With LDA, we obtain for TaB (Cmcm) (remark: doubtful: it includes the strain energy of another functional's geometry) an E_form of -0.9 eV atom⁻¹.
With PBEsol, we obtain for Mg2Zn3S5 (Imm2) an E_form of -1.1 eV atom⁻¹.
With r2SCAN, we obtain for PtCo₃Rh₂Al₆ (Amm2, no. 38) (remark: doubtful: it includes the strain energy of another functional's geometry) an E_form of -0.8 eV atom⁻¹.
Calculations on VRh₈ (I4/mmm, no. 139) with r2SCAN+SOC yield an E_form of -0.2 eV atom⁻¹.
With PBEsol, we obtain for LaPd2SbP (P4/nmm) an E_form of -1.0 eV atom⁻¹.
With MS0, we obtain for Ta₁₀IrPd (P1̄, no. 2) an E_form of -0.2 eV atom⁻¹.
With r2SCAN, we obtain for Zr₂PtNi₂ (P4/mbm, no. 127) an E_form of -0.7 eV atom⁻¹.
With HSE06, we obtain for Sr₃Au₂In₇ (C2/m, no. 12) (remark: doubtful: it includes the strain energy of another functional's geometry) an E_form of -0.5 eV atom⁻¹.
With PET-MAD-S 1.6 (machine-learned potential), we obtain for Ra₄Mg₄SbP₃H₄ (P3m1, no. 156) an E_form of -0.8 eV atom⁻¹.
With r2SCAN+rVV10, we obtain for Ag₂GaBO₄ (I4̄, no. 82) an E_form of -1.5 eV atom⁻¹.
With PET-OMAD-S+D3(BJ) (machine-learned potential), we obtain for Cs₄Sn₂Br₃ClI₄ (C2/m, no. 12) an E_form of -1.6 eV atom⁻¹.
Calculations on BeTl₂GeTe₄ (I4̄2m, no. 121) with r2SCAN yield an E_form of -0.3 eV atom⁻¹.
Calculations on SrS₂ (strontium disulfide) (C2/c, no. 15) with r2SCAN yield an E_form of -1.6 eV atom⁻¹.
With LDA, we obtain for ScIn₃AlN₅ (Imm2, no. 44) (remark: doubtful: it includes the strain energy of another functional's geometry) an E_form of -1.0 eV atom⁻¹.
Calculations on ZnCdGe₂O₆ (R3, no. 146) with SevenNet-l3i5+D3(BJ) (machine-learned potential) yield an E_form of -1.5 eV atom⁻¹.
With PBEsol, we obtain for Fe6Ni8AlGa (Cmmm) an E_form of -0.2 eV atom⁻¹.